HSE06 predicts that B3P2N [Cmcm] has a computed electronic band gap of 0.3 eV.